First-principles data

YKS2 [R-3m] by r2SCAN → electron effective mass 0.57 m_0
C28H24N2O4Se4 [P-1] by AK13 (remark: doubtful) → electron effective mass 2.85 m_0
MgGa2Te4 [Ama2] by AM05 (remark: doubtful: the gap is so narrow that the bands may be inverted) → electron effective mass 0.11 m_0
ZrMgTe2 [P63/mmc], at 1 GPa by HSE06 (remark: doubtful) → electron effective mass 0.55 m_0
KPH [P1] by r2SCAN → electron effective mass 0.52 m_0
C4H5BrClN3 [P-1], at 1.5 GPa by r²SCAN+D3(BJ) (remark: doubtful) → electron effective mass 3.95 m_0
CoPbLiH6 [P3m1] by r2SCAN → electron effective mass 1.11 m_0
Pb3Cd2S5 [I4/mmm], -1.5% biaxial strain in the (100) plane by r²SCAN+rVV10 → electron effective mass 0.24 m_0